Calculated properties

## otherwise H-covered Si(001)-2×1 with unrebonded SB steps, reaction SiH2Cl* + H* → SiH2* + HCl(g) (elimination from an adsorbed fragment; the group's Cl leaves with the other site's H) at two neighbouring atoms of a step's edge (Si-SiH2Cl and Si-H), 4.73 nm² cell
r2SCAN+rVV10 results
remark: not checked against measurements; the path's product lies well above the lowest
ΔE_rxn (separated products): 3.33 eV
ΔE_rxn (adsorbed products, before desorption): 2.90 eV
energy cost of desorbing the gaseous product from the surface: 0.43 eV

## splitting of adsorbed N(CH3)2 into adsorbed CH3NCH2 and one hydrogen adatom on the silicon-terminated (10-11) plane of hexagonal MoSi2
optB88-vdW//rev-vdW-DF2 results
remark: not checked against measurements
reaction energy with each species adsorbed separately: -0.16 eV

## the reaction Mo((CH3)3CNH)(NH)* + H* → Mo(NH)* + (CH3)3CNH2* on Mo/N-terminated β-Mo2N(001)
RPBE//rev-vdW-DF2 results
remark: this method puts whole depositions too far uphill; the program warned about an electronic state
reaction energy with each species adsorbed separately: 1.03 eV

## the reaction Ni(iPr-amd)* → Ni* + iPr-amd* on Ni/Si-terminated NiSi(111), iPr-amd: N,N'-diisopropylacetamidinate
r2SCAN+rVV10//rev-vdW-DF2 results
remark: this method puts whole depositions too far uphill
reaction energy with each species adsorbed separately: -0.13 eV

## a-Al2O3 with a surface OH coverage of 7.2 per nm², reaction O-H* + Si(nBu)(OH)3 → O-Si(nBu)(OH)2* + H2O (Si(nBu)(OH)3 = butyltrihydroxysilane), 1.11 nm² cell
rev-vdW-DF2//r2SCAN+rVV10 results
remark: not checked against measurements; one patch of a glass that a learned potential made; the slab has a lower form
ΔE_r for forming the adsorbed products from the non-interacting reactants: -1.32 eV
ΔE_rxn (separated reactants → separated products): -0.64 eV
reaction energy for desorption of the gaseous product: 0.68 eV

## loss of one H atom from adsorbed CH3NHCH to the Rh(111) surface, leaving CH3NHC* and H*
RPBE//rev-vdW-DF2 results
remark: not checked against measurements
reaction energy with each species adsorbed separately: -0.59 eV

## reaction BC* → B* + C* on Al/Rh-terminated RhAl(110)
RPBE//rev-vdW-DF2 results
remark: not checked against measurements
reaction energy with each species adsorbed separately: 0.87 eV

## amorphous Si3N4 with 4.3 NH2 and 4.3 NH per nm², reaction [C4H10N]H* + Ru(EtCp)2 → [C4H10N]Ru(EtCp)* + EtCpH (Ru(EtCp)2 = bis(ethylcyclopentadienyl)ruthenium) at a full inhibitor layer of butylamine (bound by BuNH2 → C4H11N*; 1.7 per nm²), 1.16 nm² cell
rev-vdW-DF2//r2SCAN+rVV10 results
remark: not checked against measurements; a spectator ligand has slipped on or left its metal; its edge-sharing tetrahedra may be unusually reactive; one patch of a glass that a learned potential made; other bonds change too; the slab has a lower form
ΔE_r for forming the adsorbed products from the non-interacting reactants: 1.97 eV

## OH-terminated α-cristobalite SiO2(101), 4.9 single SiOH/nm², reaction O-Hf(NEtMe)3* → O-HfH(NEtMe)2* + MeN=CHMe (β-hydride elimination; following O-H* + Hf(NEtMe)4 → O-Hf(NEtMe)3* + HNEtMe; the grafted Hf is bonded to one O and one OH of the surface), 1.63 nm² cell
HSE06-D3(BJ)//r2SCAN+rVV10 results
remark: not checked against measurements
ΔE_rxn (separated products): 2.24 eV
reaction energy to the separated products at the best site found: 2.11 eV
ΔE_rxn (adsorbed products, before desorption): 1.32 eV
energy cost of desorbing the gaseous product from the surface: 0.92 eV

## the reaction CH3C* + O* → CH2C* + OH* on Ir(111)
rev-vdW-DF2 results
remark: not checked against measurements
reaction energy with each species adsorbed separately: 0.46 eV

## the reaction Nb(CH3)3Cl* → Nb(CH3)3* + Cl* on Si-terminated NbSi2(10-12)
RPBE//rev-vdW-DF2 results
remark: this method puts whole depositions too far uphill; the surface itself rearranges
reaction energy with each species adsorbed separately: -0.54 eV

## TaF* dissociation to Ta* and F* on the Al-terminated Al3Ta(110) surface
rev-vdW-DF2 results
remark: this method puts whole depositions too far uphill
reaction energy with each species adsorbed separately: 0.64 eV

## bare (100) face of TiN, reaction [C6H6N]* + WF6 → F* + [C6H6N]WF5 at a full inhibitor layer of aniline (bound by aniline → C6H6N* + ½ H2; 4.5 per nm²), 1.78 nm² cell
optB88-vdW//r2SCAN+rVV10 results
remark: not checked against measurements; in the adsorbed product the ligand only bridges to the surface; other bonds change too
ΔE_r for forming the adsorbed products from the non-interacting reactants: -0.70 eV

## a-HfO2 with a surface OH coverage of 6.7 per nm², reaction O-H* + Hf(MeCp)2Me(OMe) → O-Hf(MeCp)2(OMe)* + CH4 (Hf(MeCp)2Me(OMe) = methoxo(methyl)bis(methylcyclopentadienyl)hafnium) at a full inhibitor layer of bis(dimethylamino)dimethylsilane (bound by SiMe2(NMe2)2 + H* → SiC4H12N* + C2H7N; 1.7 per nm²), 1.19 nm² cell
r2SCAN+rVV10 results
remark: not checked against measurements; a surface atom is drawn up, over an unknown barrier; one patch of a glass that a learned potential made; the separated products may be too high
ΔE_rxn (separated reactants → separated products): -0.66 eV

## (3 OH + 1 H2O) per 4 top Ga atoms on GaN(0001), reaction O-H* + SiMe3(NMe2) → O-SiMe3* + HNMe2 (SiMe3(NMe2) = (dimethylamino)trimethylsilane), 1.05 nm² cell
ωB97M-V//r2SCAN+rVV10 results
remark: not checked against measurements; the polar slab has an unscreened field; the slab has a lower form
ΔE_r for forming the adsorbed products from the non-interacting reactants: -0.97 eV
ΔE_rxn (separated reactants → separated products): -0.63 eV
reaction energy for desorption of the gaseous product: 0.34 eV

## clean (110) surface of tungsten, reaction [C5H4N]* + Hf(MeCp)2Me(OMe) → Me* + [C5H4N]Hf(MeCp)2(OMe)* (Hf(MeCp)2Me(OMe) = methoxo(methyl)bis(methylcyclopentadienyl)hafnium) at a full inhibitor layer of pyridine (bound by pyridine → C5H4N* + ½ H2; 4.7 per nm²), less one molecule per cell,, 1.48 nm² cell
optB88-vdW//r2SCAN+rVV10 results
remark: not checked against measurements
ΔE_r for forming the adsorbed products from the non-interacting reactants: -0.03 eV

## hydroxylated (111) surface of bixbyite-type Y2O3, bearing 3.1 bridging OH groups per square nanometre, reaction OH* + MeSO3H → O3SMe* + H2O (surface group's replacement), 1.94 nm² cell
rev-vdW-DF2//r2SCAN+rVV10 results
remark: not checked against measurements; the product isn't quite the equation's
ΔE_rxn from the separated reactants to the separated products: -1.37 eV
ΔE_rxn from the separated reactants to the adsorbed products, prior to desorption: -2.36 eV
energy cost of desorbing the gaseous product from the surface: 0.98 eV

## acac* → CH3C(O)CHC(CH2)O* + H* on the Ru(10-15) surface, acac: acetylacetonate
RPBE//rev-vdW-DF2 results
remark: not checked against measurements
reaction energy with each species adsorbed separately: 0.14 eV

## cleavage of surface-bound AlCl into adsorbed Al and Cl atoms on the Al-terminated (100) facet of RuAl
RPBE//rev-vdW-DF2 results
remark: this method puts whole depositions too far uphill
reaction energy with each species adsorbed separately: -0.24 eV

## the reaction Hf(HN(CH3)2)N* → HfN* + HN(CH3)2* on Hf/N-terminated HfN(100)
rev-vdW-DF2 results
remark: this method puts whole depositions too far uphill; the program warned about an electronic state
reaction energy with each species adsorbed separately: 0.07 eV

## otherwise Cl-saturated Ge(001)(2×1), reaction H* + H* → H2(g) (recombinative desorption) at the two atoms of one dimer (Ge-H and Sn-H), 2.56 nm² cell
r2SCAN+rVV10 results
remark: not checked against measurements; the surface rearranged as it relaxed
ΔE_rxn (separated products): 0.99 eV
ΔE_rxn (adsorbed products, before desorption): 0.87 eV
energy cost of desorbing the gaseous product from the surface: 0.12 eV

## (3 NH2 + 1 NH3) per 4 top Al atoms on AlN(0001), reaction N-H* + MoF6 → N-MoF5* + HF, 1.00 nm² cell
optB88-vdW//r2SCAN+rVV10 results
remark: not checked against measurements; other bonds change too; the polar slab has an unscreened field
ΔE_r for forming the adsorbed products from the non-interacting reactants: -1.50 eV
ΔE_rxn (separated reactants → separated products): -0.91 eV
reaction energy for desorption of the gaseous product: 0.60 eV

## dissociation of adsorbed cyclo[CH(SiH2)CHCHCHCH] into adsorbed Cp and SiH2 on the Si-terminated TiSi(210) surface (lattice parameters b < c < a)
r2SCAN+rVV10//rev-vdW-DF2 results
remark: not checked against measurements
reaction energy with each species adsorbed separately: -0.46 eV

## reaction NiCp2* → Ni(Cp)* + (Cp)* on Si-terminated NiSi2(111)
optB88-vdW//rev-vdW-DF2 results
remark: this method puts whole depositions too far uphill
reaction energy with each species adsorbed separately: -1.89 eV

## CH2C(O)CHCCH* → CH2C(O)CHC* + CH* on Mo(110)
r2SCAN+rVV10//rev-vdW-DF2 results
remark: not checked against measurements
reaction energy with each species adsorbed separately: -0.41 eV

## hydrogenated amorphous silicon carbide (SiC:H) with 42% H (modelled as Si40C44H60), reaction Si-H + H2O → Si-OH + H2 of one molecule with one Si-H bond, at one 1.49 Å bond picked for a low transition state, with the attacked Si bonded to H at 1.49, C at 1.86, C at 1.90 and C at 1.92 Å, and the leaving H to 1 Si
PBE0-D3(BJ) on r2SCAN+rVV10 geometries results
remark: the same calculation in r2SCAN+rVV10 missed its lab check on reaction energies; the glass is a bond-switching model
energy change on reaction (starting from the free gas and the empty glass, by-product lost to the gas phase, negative if energetically favoured): -0.86 eV

## reaction AlH(CH3)2* → AlH(CH3)* + CH3* on Al/Ni-terminated NiAl(110) precovered with 8.5 CO per nm², 0.94 nm² cell
r2SCAN+rVV10//rev-vdW-DF2 results
remark: this method puts whole depositions too far uphill; the layer rearranges into a higher form than its reference, and a lower one may exist
reaction energy with each species adsorbed separately: 0.35 eV

## elementary step cyclo[C(CHCH3)CHCHCHCH]* ⟶ CH3CHC(CH)CHCHCH* on the Si-terminated (111) facet of CoSi2
rev-vdW-DF2 results
remark: not checked against measurements
reaction energy with each species adsorbed separately: 0.14 eV

## decomposition C2H4* → CH2CH* + H* over Si-terminated IrSi(011), indexed with b < a < c
rev-vdW-DF2 results
remark: not checked against measurements
reaction energy with each species adsorbed separately: 0.15 eV

## H atom transfer from adsorbed CH2NH to the Si-terminated Mo5Si3(110) surface, leaving CHNH*
r2SCAN+rVV10//rev-vdW-DF2 results
remark: not checked against measurements
reaction energy with each species adsorbed separately: 0.20 eV

## amorphous Si2N2O, reaction Si-O + H2 → Si-H + H-O of one molecule with one Si-O bond, at one 1.65 Å bond picked as typical, with the attacked Si bonded to 1 O and 3 N, and the leaving O to 2 Si at an angle of 115° to the bond
PBE0-D3(BJ) on r2SCAN+rVV10 geometries results
remark: the same calculation in r2SCAN+rVV10 missed its lab check on reaction energies; a learned potential made the glass; other bonds change too
reaction energy relative to the gas-phase molecule and the pristine glass (negative = exothermic): 2.08 eV

## decomposition SiHI2* → SiHI* + I* over MnP-structured RhSi (011), Si termination, axes b < a < c
RPBE//rev-vdW-DF2 results
remark: not checked against measurements
reaction energy with each species adsorbed separately: -0.16 eV